{"compound": "TiAg2S3", "space_group": "Cc, monoclinic", "method": "hybrid DFT (HSE06)", "mean atomic volume [Å^3/atom]": 23.0}